Simulation summary

- tetragonal NbAs(001) grown on scheelite-type ZrGeO$_{4}$(001): r²SCAN+rVV10 shortest distance across 2.45 Å, interface dipole 0.01 eV